Relaxed structures from a DFT study of these cases:
- Sb on Si's site with added H near the interface of nitrided SiO2 on the polar faces of 4H-SiC
- Sb on Si's site near the interface of nitrided SiO2 on the polar faces of 4H-SiC

They can include metastable forms and reference structures, such as a clean host or a free molecule. Learned potentials proposed many of the starting structures, and made any amorphous part.

A periodic cell (C83H4N13O62SbSi121, charge +1, net moment 1 μB), relaxed in r2SCAN:
284
Lattice="11.0972 0 0 -0.4268 11.089 0 -0.4669 -0.38 26.8402" pbc="T T T"
C 7.982 0.698 0.536
C 2.019 2.054 0.711
C 6.336 6.511 0.748
C 3.28 7.283 0.687
C 0.203 7.943 0.68
C 10.124 2.935 0.791
N 4.998 1.373 0.918
C 1.209 5.052 0.86
N 8.369 8.781 0.882
N 5.399 9.562 0.861
N 2.442 10.244 0.938
N 10.537 10.965 0.894
N 7.088 3.603 0.965
N 4.186 4.279 0.969
N 9.245 5.819 1.001
Si 7.098 10.003 1.241
Si 9.723 1.131 1.298
Si 6.675 1.897 1.338
Si 5.021 7.847 1.268
Si 1.987 8.545 1.323
Si 10.04 9.283 1.286
Si 1.57 0.319 1.351
Si 3.75 2.583 1.352
Si 0.757 3.326 1.418
Si 8.771 4.13 1.419
Si 5.836 4.773 1.425
Si 2.938 5.51 1.417
Si 8.044 7.071 1.394
Si 4.132 10.753 1.35
Si -0.164 6.244 1.456
C 1.57 0.373 3.246
C 9.677 1.129 3.208
C 6.702 1.852 3.233
C 4.986 7.766 3.19
C 1.985 8.491 3.226
C 10.119 9.233 3.206
C 7.122 10.022 3.177
C 4.134 10.728 3.242
C 3.704 2.586 3.253
C 0.738 3.328 3.289
C 8.824 4.083 3.291
C 5.849 4.824 3.295
C 2.875 5.558 3.289
C -0.126 6.281 3.311
C 7.975 7.05 3.272
Si 6.692 8.29 3.844
Si 3.704 9 3.85
Si 8.83 10.481 3.832
Si 6.27 0.135 3.862
Si 3.279 0.864 3.88
Si 0.292 1.599 3.876
Si 8.399 2.348 3.876
Si 5.418 3.085 3.884
Si 2.445 3.824 3.903
Si 10.539 4.556 3.912
Si 7.55 5.322 3.91
Si 4.575 6.056 3.895
Si 1.583 6.78 3.898
Si 9.684 7.531 3.894
Si 0.715 9.734 3.864
C 8.828 10.474 5.746
C 6.269 0.132 5.768
C 3.281 0.868 5.783
C 0.291 1.602 5.777
C 8.402 2.348 5.774
C 5.422 3.09 5.776
C 2.437 3.829 5.792
C 10.539 4.564 5.797
C 7.551 5.316 5.797
C 4.569 6.055 5.79
C 1.579 6.783 5.795
C 9.682 7.527 5.787
C 6.687 8.271 5.757
C 3.704 8.997 5.764
C 0.72 9.734 5.771
Si 1.574 0.369 6.39
Si 9.676 1.108 6.377
Si 6.694 1.858 6.393
Si 3.72 2.598 6.393
Si 0.724 3.334 6.395
Si 8.826 4.077 6.398
Si 5.845 4.818 6.407
Si 2.864 5.555 6.41
Si -0.134 6.295 6.406
Si 7.972 7.041 6.403
Si 4.987 7.776 6.4
Si 2 8.505 6.402
Si 10.108 9.248 6.39
Si 7.119 9.987 6.381
Si 4.136 10.723 6.39
C 1.576 0.37 8.302
C 9.669 1.105 8.267
C 6.687 1.864 8.285
C 3.725 2.605 8.28
C 0.722 3.338 8.283
C 8.824 4.081 8.281
C 5.846 4.816 8.304
C 2.863 5.553 8.303
C -0.136 6.298 8.296
C 7.975 7.035 8.305
C 4.985 7.768 8.299
C 1.997 8.504 8.307
C 10.108 9.246 8.29
C 7.115 9.978 8.278
C 4.136 10.723 8.294
Si -0.145 -0.119 8.885
Si 7.948 0.617 8.889
Si 4.984 1.364 8.92
Si 2.023 2.108 8.863
Si 10.093 2.838 8.871
Si 7.128 3.588 8.928
Si 4.145 4.327 8.937
Si 1.15 5.079 8.913
Si 9.261 5.798 8.931
Si 6.267 6.541 8.933
Si 3.281 7.274 8.94
Si 0.285 8.015 8.939
Si 8.4 8.76 8.923
Si 5.412 9.484 8.925
Si 2.435 10.221 8.917
C 2.069 2.22 10.734
C 10.089 2.821 10.741
C 10.843 -0.144 10.79
C 7.904 0.611 10.77
C 4.968 1.365 10.826
C 7.143 3.591 10.835
C 1.148 5.091 10.804
C 9.27 5.793 10.843
C 6.274 6.543 10.836
C 3.277 7.263 10.847
C 8.396 8.757 10.827
C 5.41 9.466 10.831
C 2.5 10.148 10.835
C 4.166 4.345 10.851
C 0.277 8.019 10.859
Si 0.699 3.347 11.289
Si 9.584 1.12 11.351
Si 6.674 1.871 11.432
Si 7.982 7.033 11.442
Si 7.098 9.975 11.439
Si 3.747 2.642 11.474
Si 8.871 4.06 11.46
Si 5.879 4.828 11.479
Si 2.857 5.551 11.477
Si -0.129 6.281 11.502
Si 4.981 7.742 11.488
Si 1.987 8.457 11.497
Si 10.082 9.235 11.481
Si 4.179 10.717 11.466
Sb 1.562 0.43 11.634
C 0.762 3.266 13.052
C 9.45 1.036 13.174
C 6.661 1.883 13.306
C 8.008 7.05 13.31
C 7.062 9.955 13.332
C 3.719 2.635 13.387
C 8.94 4.039 13.401
C 5.926 4.838 13.392
C 2.867 5.565 13.386
C 4.962 7.723 13.414
C 1.964 8.509 13.386
C 10.122 9.315 13.396
C 4.151 10.715 13.364
C -0.112 6.267 13.455
H 10.443 1.245 13.584
C 1.642 0.444 13.802
Si 8.37 2.344 13.914
Si 2.33 3.853 13.9
Si 7.681 5.325 13.945
Si 3.686 8.986 13.948
Si 8.729 10.47 13.923
Si 6.269 0.153 13.96
Si 5.45 3.142 14.004
Si -0.317 4.428 13.973
Si 9.682 7.581 13.98
Si 6.681 8.234 13.977
Si 3.425 0.909 14.086
Si 4.577 5.977 14.05
Si 1.584 6.749 14.099
Si 0.713 9.729 14.175
Si 0.692 2.046 14.504
C 1.143 3.664 15.378
O 8.448 2.157 15.546
H 6.697 8.236 15.459
O 7.941 5.458 15.56
O 3.481 8.953 15.569
O 8.58 10.703 15.558
N 6.351 0.409 15.7
O 3.725 0.998 15.695
O 4.551 5.674 15.685
N 9.504 7.777 15.687
N 5.442 3.123 15.762
N 1.643 6.794 15.873
N 0.739 9.405 15.89
Si 7.98 0.73 16.199
Si 5.152 1.493 16.339
Si 2.151 8.419 16.338
H 1.279 3.765 16.454
Si 8.981 6.322 16.453
Si 5.03 4.509 16.741
O 10.354 5.44 16.693
Si -0.632 8.759 16.748
Si 0.616 6.237 17.19
O 6.127 5.197 17.72
O 7.969 0.854 17.774
O 3.929 3.925 17.82
O 8.233 6.782 17.775
O 0.028 7.658 17.75
O 5.004 1.554 17.95
O 2.63 8.372 17.852
O 9.74 9.674 17.862
Si 6.88 6.364 18.546
O 1.164 5.632 18.611
O 5.963 7.691 18.692
O 0.307 0.634 18.811
Si 4.029 2.597 18.766
O 2.559 1.952 18.93
Si 10.022 10.475 19.239
Si 7.642 0.397 19.289
O 6.051 10.349 19.327
Si 2.491 8.832 19.385
O 2.087 10.395 19.354
Si 1.75 0.721 19.555
O 9.027 -0.209 19.82
Si 5.556 8.848 19.756
O 7.437 5.814 19.948
Si 0.689 6.357 20.035
O 3.968 8.782 20.025
O 7.412 1.754 20.128
O 10.148 6.212 20.117
O 1.448 7.814 20.105
O 4.617 2.842 20.236
O -0.361 9.805 20.565
Si 8.81 5.524 20.763
O 8.932 3.897 20.871
O 6.263 8.446 21.143
O 1.447 0.856 21.154
Si 7.921 2.715 21.346
O 1.196 5.627 21.393
Si 5.129 2.626 21.754
Si 0.227 10.678 21.828
O 6.552 3.389 21.913
O 5.435 1.076 22.142
O 8.577 6.149 22.223
O 7.611 10.423 22.166
O 8.653 1.837 22.496
Si 6.619 9.206 22.51
O 10.543 0.064 22.765
O 3.987 3.12 22.767
O 1.274 9.903 22.793
Si 8.985 0.332 23
Si 1.295 5.772 22.998
O 5.309 9.808 23.232
O 2.349 6.916 23.436
Si 5.28 0.236 23.52
Si 7.727 6.611 23.497
O 7.336 8.165 23.471
O 1.829 4.368 23.563
O 6.393 5.706 23.659
O -0.099 6.126 23.725
O 3.722 0.225 23.868
Si 3.185 3.66 24.05
Si 2.042 10.354 24.155
O 8.639 0.015 24.569
O 4.588 7.316 24.7
O 6.145 0.862 24.762
O 4.199 4.679 24.792
Si 5.297 5.86 24.825
O 8.632 6.524 24.814
Si 2.99 7.519 24.784
O 2.574 9.054 24.93
O 1.506 0.125 25.121
O 2.65 2.528 25.077
Si 10.126 6.046 25.086
O -0.057 2.151 25.201
O 8.264 2.37 25.342
Si 7.603 0.864 25.499
O 9.987 4.464 25.457
Si 1.42 1.646 25.673
Si 9.732 2.907 25.809
O 2.516 6.696 26.112
O -0.289 7.141 26.113
O 6.138 5.86 26.201
H 0.787 4.677 26.61

A periodic cell (C83H4N13O62SbSi121, charge +1, net moment 1 μB), relaxed in r2SCAN:
284
Lattice="11.0972 0 0 -0.4268 11.089 0 -0.4669 -0.38 26.8402" pbc="T T T"
C 7.982 0.708 0.541
C 2.021 2.064 0.715
C 3.282 7.294 0.691
C 0.205 7.955 0.683
C 10.125 2.946 0.794
C 6.338 6.522 0.752
N 5 1.383 0.921
C 1.211 5.063 0.862
N 8.371 8.793 0.884
N 5.401 9.573 0.864
N 2.445 10.256 0.942
N 10.539 10.977 0.897
N 7.09 3.614 0.968
N 4.189 4.29 0.972
N 9.246 5.831 1.004
Si 7.1 10.014 1.245
Si 9.725 1.142 1.301
Si 6.677 1.909 1.342
Si 5.024 7.859 1.272
Si 1.99 8.557 1.326
Si 10.042 9.295 1.288
Si 1.572 0.33 1.355
Si 3.752 2.594 1.355
Si 0.759 3.337 1.42
Si 8.772 4.142 1.422
Si 5.838 4.784 1.428
Si 2.941 5.521 1.42
Si 8.045 7.083 1.397
Si 4.135 10.764 1.354
Si -0.162 6.256 1.458
C 1.574 0.384 3.249
C 9.68 1.14 3.211
C 6.706 1.863 3.236
C 4.99 7.779 3.194
C 1.989 8.503 3.228
C 10.122 9.245 3.207
C 7.125 10.034 3.18
C 4.139 10.739 3.246
C 3.709 2.597 3.257
C 0.741 3.34 3.291
C 8.826 4.095 3.293
C 5.852 4.835 3.298
C 2.879 5.569 3.291
C -0.123 6.293 3.312
C 7.976 7.063 3.275
Si 8.833 10.493 3.835
Si 6.274 0.147 3.866
Si 3.283 0.875 3.883
Si 0.296 1.61 3.877
Si 8.402 2.361 3.878
Si 5.423 3.096 3.888
Si 2.45 3.835 3.904
Si 10.541 4.567 3.911
Si 7.552 5.335 3.912
Si 4.579 6.069 3.897
Si 1.587 6.791 3.897
Si 9.686 7.543 3.895
Si 6.695 8.304 3.851
Si 3.708 9.011 3.853
Si 0.718 9.744 3.865
C 8.832 10.486 5.748
C 6.277 0.145 5.773
C 3.287 0.878 5.786
C 0.296 1.613 5.777
C 8.405 2.36 5.776
C 5.43 3.101 5.781
C 2.444 3.839 5.793
C 10.542 4.575 5.795
C 7.553 5.331 5.798
C 4.576 6.069 5.791
C 1.583 6.793 5.792
C 9.684 7.54 5.785
C 6.692 8.289 5.767
C 3.709 9.009 5.768
C 0.724 9.742 5.772
Si 1.578 0.376 6.389
Si 9.68 1.12 6.375
Si 6.702 1.867 6.404
Si 3.728 2.608 6.393
Si 0.729 3.345 6.391
Si 8.827 4.091 6.396
Si 5.849 4.831 6.411
Si 2.872 5.567 6.405
Si -0.133 6.309 6.397
Si 7.974 7.055 6.407
Si 4.992 7.79 6.408
Si 2.006 8.513 6.402
Si 10.111 9.26 6.391
Si 7.126 10.004 6.394
Si 4.145 10.735 6.392
C 1.581 0.372 8.299
C 9.674 1.119 8.259
C 6.7 1.871 8.303
C 3.737 2.613 8.277
C 0.727 3.351 8.279
C 8.822 4.096 8.277
C 5.846 4.829 8.308
C 2.874 5.565 8.295
C -0.138 6.314 8.282
C 7.977 7.05 8.308
C 4.991 7.784 8.31
C 2.005 8.508 8.307
C 10.111 9.26 8.291
C 7.126 10.001 8.299
C 4.15 10.735 8.295
Si 2.035 2.112 8.845
Si -0.15 -0.103 8.886
Si 7.974 0.638 8.926
Si 4.994 1.374 8.93
Si 10.087 2.848 8.858
Si 7.127 3.601 8.931
Si 4.146 4.336 8.941
Si 1.159 5.106 8.886
Si 9.262 5.812 8.927
Si 6.271 6.553 8.941
Si 3.29 7.279 8.949
Si 0.288 8.027 8.932
Si 8.405 8.773 8.933
Si 5.425 9.5 8.941
Si 2.452 10.225 8.905
C 2.077 2.218 10.704
C 10.081 2.847 10.718
C 10.827 -0.119 10.785
C 7.955 0.646 10.834
C 4.98 1.374 10.841
C 7.132 3.606 10.833
C 1.157 5.133 10.761
C 9.266 5.81 10.837
C 6.274 6.551 10.844
C 0.275 8.017 10.847
C 8.399 8.77 10.838
C 2.545 10.139 10.809
C 4.159 4.346 10.861
C 3.29 7.256 10.866
C 5.434 9.483 10.853
Si 0.707 3.387 11.171
Si 9.646 1.174 11.444
Si 8.855 4.077 11.443
Si 7.98 7.047 11.447
Si 6.685 1.888 11.451
Si 3.736 2.64 11.48
Si 5.869 4.837 11.486
Si 2.847 5.542 11.498
Si -0.132 6.287 11.495
Si 4.99 7.754 11.502
Si 1.997 8.456 11.493
Si 10.087 9.254 11.489
Si 7.124 10.003 11.466
Si 4.194 10.726 11.479
Sb 1.577 0.39 11.591
H 0.719 9.6 12.31
C 0.729 3.317 12.902
C 9.719 1.181 13.348
C 6.677 1.896 13.324
C 7.992 7.064 13.316
C 3.681 2.618 13.4
C 8.894 4.061 13.366
C 5.899 4.842 13.402
C 2.822 5.509 13.439
C 4.966 7.731 13.429
C 1.978 8.474 13.409
C 10.087 9.315 13.432
C 7.105 10.02 13.358
C 4.127 10.725 13.383
C -0.134 6.263 13.452
C 1.577 0.451 13.775
Si 8.397 2.373 13.944
Si 2.205 3.752 13.915
Si -0.387 4.404 13.914
Si 7.653 5.338 13.943
Si 6.26 0.175 13.977
Si 0.316 1.886 14.001
Si 5.428 3.144 14.018
Si 9.663 7.575 13.991
Si 6.697 8.272 13.991
Si 3.691 8.988 13.965
Si 8.79 10.566 13.974
Si 3.366 0.914 14.108
Si 4.55 5.971 14.073
Si 1.559 6.718 14.118
Si 0.7 9.72 14.176
C 0.711 3.36 15.233
H 6.709 8.268 15.472
O 8.405 2.206 15.582
O 7.942 5.452 15.557
O 3.475 8.938 15.584
O 8.573 10.754 15.608
N 6.328 0.426 15.717
O 3.687 0.993 15.713
O 4.545 5.69 15.711
N 9.503 7.765 15.7
N 5.404 3.128 15.774
N 1.624 6.771 15.892
N 0.737 9.395 15.897
Si 7.947 0.771 16.228
H 0.692 3.354 16.321
Si 2.142 8.402 16.349
Si 5.114 1.497 16.351
Si 8.975 6.309 16.464
O 10.344 5.43 16.725
Si 5.012 4.515 16.759
Si -0.636 8.751 16.761
Si 0.601 6.23 17.218
O 6.117 5.19 17.737
O 7.934 0.888 17.802
O 3.907 3.936 17.836
O 8.218 6.776 17.778
O 0.021 7.656 17.77
O 2.62 8.356 17.864
O 9.736 9.672 17.868
O 4.975 1.56 17.962
O 1.159 5.629 18.634
Si 6.869 6.363 18.558
O 5.954 7.691 18.705
O 0.293 0.636 18.822
Si 4.008 2.607 18.782
O 2.542 1.96 18.954
Si 10.01 10.474 19.246
Si 7.625 0.404 19.31
O 6.037 10.352 19.34
Si 2.48 8.831 19.393
O 2.072 10.393 19.351
Si 1.737 0.72 19.564
O 9.013 -0.21 19.821
Si 5.545 8.849 19.767
O 7.431 5.819 19.96
O 3.957 8.786 20.034
O 10.142 6.215 20.132
Si 0.683 6.358 20.054
O 1.439 7.816 20.121
O 7.399 1.754 20.16
O 4.611 2.855 20.246
O -0.374 9.803 20.574
Si 8.803 5.529 20.776
O 8.922 3.903 20.887
O 1.439 0.849 21.164
O 6.252 8.45 21.155
Si 7.912 2.722 21.368
O 1.192 5.626 21.409
Si 5.12 2.636 21.764
Si 0.217 10.674 21.838
O 6.543 3.397 21.933
O 5.423 1.086 22.152
O 8.573 6.16 22.234
O 7.599 10.434 22.172
O 8.65 1.845 22.515
Si 6.61 9.214 22.519
O 10.534 0.062 22.773
O 3.975 3.132 22.773
O 1.264 9.902 22.804
Si 8.977 0.336 23.011
Si 1.29 5.78 23.012
O 5.301 9.816 23.241
O 2.347 6.924 23.442
Si 5.272 0.244 23.529
Si 7.723 6.623 23.507
O 7.332 8.177 23.48
O 1.821 4.378 23.586
O 6.39 5.716 23.665
O -0.105 6.14 23.732
O 3.714 0.231 23.876
Si 3.18 3.669 24.061
Si 2.034 10.359 24.164
O 8.632 0.017 24.578
O 4.586 7.325 24.705
O 6.14 0.871 24.769
O 4.198 4.687 24.8
Si 5.294 5.869 24.831
O 8.627 6.536 24.824
Si 2.988 7.527 24.79
O 2.569 9.061 24.94
O 1.499 0.131 25.128
O 2.652 2.533 25.085
Si 10.121 6.057 25.093
O -0.058 2.162 25.204
O 8.263 2.376 25.347
Si 7.599 0.872 25.506
O 9.983 4.474 25.46
Si 1.418 1.654 25.678
Si 9.731 2.916 25.812
O 2.518 6.703 26.118
O -0.289 7.151 26.117
O 6.138 5.87 26.206
H 0.789 4.688 26.611

A periodic cell (C83H4N13O62SbSi121, charge +2), relaxed in r2SCAN:
284
Lattice="11.0972 0 0 -0.4268 11.089 0 -0.4669 -0.38 26.8402" pbc="T T T"
C 7.98 0.695 0.539
C 2.018 2.051 0.713
C 6.336 6.508 0.749
C 3.279 7.281 0.687
C 0.202 7.941 0.68
C 10.122 2.932 0.791
N 4.997 1.37 0.92
C 1.208 5.05 0.861
N 8.368 8.779 0.884
N 5.398 9.56 0.862
N 2.442 10.243 0.941
N 10.536 10.964 0.896
N 7.087 3.601 0.967
N 4.186 4.276 0.971
N 9.243 5.817 1.004
Si 7.097 10.002 1.238
Si 1.569 0.317 1.349
Si 9.722 1.129 1.296
Si 6.674 1.895 1.336
Si 3.749 2.58 1.349
Si 5.021 7.845 1.264
Si 1.986 8.543 1.321
Si 10.039 9.281 1.282
Si 4.131 10.751 1.348
Si 0.756 3.323 1.416
Si 8.77 4.128 1.417
Si 5.835 4.77 1.423
Si 2.938 5.508 1.415
Si 8.043 7.069 1.392
Si -0.165 6.242 1.454
C 1.569 0.371 3.248
C 9.676 1.127 3.21
C 6.702 1.849 3.236
C 4.986 7.765 3.191
C 1.984 8.49 3.227
C 10.118 9.231 3.207
C 7.121 10.021 3.179
C 4.134 10.726 3.244
C 3.705 2.584 3.255
C 0.737 3.326 3.291
C 8.823 4.081 3.293
C 5.848 4.821 3.297
C 2.875 5.556 3.29
C -0.127 6.279 3.312
C 7.973 7.049 3.274
Si 6.691 8.29 3.843
Si 3.703 8.997 3.846
Si 8.829 10.479 3.829
Si 6.27 0.133 3.86
Si 3.279 0.862 3.876
Si 0.292 1.597 3.872
Si 8.398 2.346 3.873
Si 5.419 3.083 3.881
Si 2.445 3.822 3.898
Si 10.538 4.554 3.907
Si 7.549 5.321 3.906
Si 4.575 6.055 3.89
Si 1.583 6.778 3.892
Si 9.682 7.529 3.889
Si 0.714 9.732 3.859
C 8.828 10.473 5.748
C 6.27 0.131 5.773
C 3.282 0.866 5.785
C 0.291 1.6 5.779
C 8.402 2.346 5.777
C 5.425 3.088 5.779
C 2.438 3.827 5.793
C 10.538 4.563 5.797
C 7.55 5.316 5.798
C 4.571 6.054 5.79
C 1.579 6.781 5.793
C 9.68 7.526 5.786
C 6.687 8.273 5.763
C 3.704 8.995 5.766
C 0.719 9.73 5.772
Si 1.574 0.365 6.381
Si 9.676 1.106 6.37
Si 6.697 1.854 6.393
Si 3.723 2.596 6.385
Si 0.724 3.333 6.385
Si 8.824 4.077 6.391
Si 5.846 4.817 6.402
Si 2.867 5.555 6.399
Si -0.136 6.296 6.394
Si 7.97 7.04 6.399
Si 4.987 7.775 6.397
Si 2 8.502 6.395
Si 10.106 9.246 6.384
Si 7.12 9.989 6.383
Si 4.137 10.721 6.385
C 1.576 0.364 8.302
C 9.67 1.104 8.269
C 6.692 1.859 8.299
C 3.73 2.603 8.278
C 0.723 3.339 8.283
C 8.822 4.08 8.282
C 5.845 4.815 8.306
C 2.867 5.554 8.297
C -0.141 6.301 8.289
C 7.973 7.034 8.307
C 4.985 7.768 8.304
C 1.997 8.499 8.308
C 10.106 9.245 8.292
C 7.118 9.983 8.292
C 4.138 10.721 8.297
Si 2.029 2.104 8.839
Si -0.15 -0.122 8.875
Si 7.959 0.619 8.905
Si 4.987 1.361 8.918
Si 10.088 2.836 8.857
Si 7.125 3.587 8.925
Si 4.145 4.327 8.93
Si 1.153 5.091 8.886
Si 9.258 5.798 8.923
Si 6.266 6.539 8.931
Si 3.283 7.271 8.936
Si 0.283 8.014 8.932
Si 8.399 8.758 8.922
Si 5.414 9.483 8.925
Si 2.439 10.214 8.903
C 2.075 2.215 10.715
C 10.089 2.826 10.734
C 10.838 -0.15 10.794
C 7.932 0.62 10.816
C 4.972 1.361 10.834
C 7.136 3.59 10.838
C 1.152 5.114 10.774
C 9.265 5.792 10.842
C 6.269 6.54 10.839
C 8.392 8.754 10.833
C 5.414 9.467 10.839
C 2.511 10.133 10.832
C 4.161 4.342 10.856
C 3.278 7.258 10.855
C 0.272 8.019 10.861
Si 0.708 3.373 11.197
Si 9.625 1.136 11.38
Si 6.676 1.874 11.44
Si 8.86 4.06 11.447
Si 7.975 7.029 11.441
Si 7.101 9.974 11.446
Si 3.747 2.639 11.465
Si 5.873 4.828 11.48
Si 2.851 5.547 11.471
Si -0.135 6.281 11.491
Si 4.98 7.74 11.49
Si 1.983 8.446 11.495
Si 10.074 9.227 11.481
Si 4.183 10.713 11.466
Sb 1.571 0.409 11.575
C 0.764 3.321 12.949
C 9.485 1.059 13.251
C 6.649 1.88 13.318
C 7.994 7.046 13.312
C 7.05 9.957 13.342
C 3.698 2.626 13.393
C 8.919 4.031 13.39
C 5.912 4.834 13.399
C 2.843 5.558 13.411
C 4.95 7.717 13.42
C 1.951 8.502 13.387
C 10.105 9.306 13.402
C 4.134 10.708 13.368
C -0.126 6.253 13.457
C 1.618 0.424 13.773
H 10.386 1.138 13.917
Si 8.338 2.359 13.944
Si 2.311 3.846 13.889
Si -0.362 4.414 13.945
Si 7.666 5.325 13.948
Si 6.254 0.151 13.975
Si 5.437 3.143 14.02
Si 9.665 7.567 13.989
Si 6.67 8.225 13.988
Si 3.673 8.975 13.957
Si 8.71 10.444 13.951
Si 3.425 0.9 14.097
Si 4.569 5.972 14.069
Si 1.561 6.748 14.113
Si 0.751 2.029 14.195
Si 0.693 9.696 14.178
C 0.922 3.489 15.326
H 6.689 8.23 15.469
O 8.446 2.158 15.569
O 7.945 5.442 15.559
O 3.467 8.947 15.575
O 8.573 10.708 15.576
N 6.337 0.409 15.71
O 3.707 0.993 15.701
O 4.536 5.667 15.698
N 9.492 7.768 15.692
N 5.425 3.119 15.772
N 1.632 6.781 15.881
N 0.727 9.394 15.889
Si 7.961 0.729 16.226
Si 5.136 1.491 16.357
H 0.992 3.497 16.411
Si 2.142 8.409 16.353
Si 8.978 6.308 16.462
O 10.359 5.429 16.686
Si 5.021 4.507 16.763
Si 10.45 8.751 16.76
Si 0.607 6.233 17.211
O 6.125 5.193 17.726
O 7.95 0.854 17.793
O 3.914 3.919 17.827
O 8.231 6.767 17.78
O 0.016 7.653 17.756
O 2.618 8.36 17.862
O 9.728 9.673 17.862
O 4.988 1.551 17.961
O 1.158 5.624 18.621
Si 6.877 6.359 18.562
O 5.964 7.688 18.697
O 0.305 0.622 18.806
Si 4.015 2.595 18.786
O 2.547 1.947 18.936
Si 10.017 10.469 19.247
Si 7.631 0.392 19.315
O 6.043 10.343 19.337
Si 2.485 8.824 19.401
O 2.086 10.388 19.355
Si 1.743 0.711 19.564
O 9.022 -0.214 19.824
Si 5.553 8.84 19.769
O 7.436 5.806 19.957
O 3.964 8.769 20.029
O 7.406 1.752 20.143
O 10.145 6.202 20.122
Si 0.686 6.346 20.056
O 1.44 7.804 20.111
O 4.612 2.844 20.246
O -0.362 9.796 20.566
Si 8.808 5.518 20.778
O 8.928 3.893 20.884
O 1.437 0.847 21.158
O 6.261 8.437 21.152
Si 7.916 2.714 21.364
O 1.197 5.613 21.405
Si 5.124 2.626 21.768
Si 0.221 10.667 21.837
O 6.546 3.389 21.925
O 5.428 1.075 22.148
O 8.576 6.154 22.231
O 7.599 10.424 22.167
O 8.65 1.832 22.508
Si 6.613 9.203 22.519
O 10.534 0.051 22.767
O 3.977 3.121 22.772
O 1.27 9.895 22.797
Si 8.978 0.324 23.007
Si 1.294 5.767 23.011
O 5.299 9.804 23.233
O 2.35 6.912 23.439
Si 5.273 0.232 23.525
Si 7.724 6.613 23.506
O 7.335 8.168 23.481
O 1.823 4.364 23.583
O 6.391 5.706 23.661
O -0.103 6.127 23.728
O 3.715 0.222 23.87
Si 3.182 3.657 24.062
Si 2.037 10.348 24.161
O 8.633 0.006 24.575
O 4.588 7.313 24.71
O 6.14 0.857 24.766
O 4.199 4.675 24.8
Si 5.296 5.857 24.829
O 8.629 6.523 24.823
Si 2.989 7.516 24.787
O 2.571 9.05 24.936
O 1.5 0.118 25.126
O 2.652 2.521 25.086
Si 10.123 6.044 25.089
O -0.059 2.148 25.202
O 8.261 2.365 25.345
Si 7.598 0.86 25.5
O 9.985 4.462 25.46
Si 1.417 1.641 25.673
Si 9.729 2.904 25.808
O 2.513 6.691 26.115
O -0.289 7.137 26.116
O 6.14 5.855 26.204
H 0.786 4.674 26.61
